formula  system  theory  remark  result
elementary step SiH3CH3* + * → SiH2CH3* + H* on CoSi2(111) with Si termination  -  RPBE//rev-vdW-DF2  not checked against measurements  reaction energy for separately adsorbed reactants and products -0.72 eV
neutral Zn atom interacting with a neutral Pt atom in vacuum  lowest electronic state found  scalar-relativistic r2SCAN  -  highest occupied molecular orbital energy at a separation of 0.35 Å -2.70 eV; highest occupied molecular orbital energy at a separation of 0.4 Å -2.78 eV; highest occupied molecular orbital energy at a separation of 0.45 Å -2.92 eV; highest occupied molecular orbital energy at a separation of 0.5 Å -4.28 eV; highest occupied molecular orbital energy at a separation of 0.6 Å -5.67 eV; highest occupied molecular orbital energy at a separation of 0.7 Å -5.43 eV
one Li atom on a perfect, vacancy-free 1H-NbS2 ML sheet (freestanding)  -  RPBE on rev-vdW-DF2 geometries  the same calculation in r2SCAN+rVV10 missed its lab check  maximum binding energy over all sites, relative to the free atom (positive = bound) 3.43 eV; transition-state energy relative to the isolated atom, for passage through the sheet 0.83 eV
clean RuAl(110)  Ga atom (in C2H5Ga; bonded to C, and to 2 Ru and 2 Al of the surface) of reacted GaEt3 (split into C2H5Ga (on Al and Ru) and 2 × C2H5 (on Ru)), coverage 1.00 per nm²  PBEsol ΔSCF on r2SCAN+rVV10 geometries  not checked against measurements; other products may be lower  core-level Ga 2p3/2 binding-energy shift (relative to Ga bonded to 3 C in gaseous GaEt3, after adding the adsorbate-free surface's work function) -1.88 eV